ordered ZnSnSe0.5Te1.5 (space group R3m)
functional: r2SCAN meta-GGA
remark: without LO-TO splitting
maximum zone-center phonon frequency (no LO-TO splitting): 148 1/cm